Calculations on La2NI3 (#12) (300 K) with r²SCAN+rVV10 yield a lattice thermal conductivity (a) of 0.66 W/(m K), a lattice thermal conductivity (b) of 2.8 W/(m K) and a lattice thermal conductivity (c) of 0.85 W/(m K).